DFT results

monoclinic Al2Ga4NP3As2 [Pm] was studied in PBEsol, where its mixing enthalpy with respect to Pm Ga6NP3As2 and Pm Al6NP3As2 equals 4.575 meV per atom.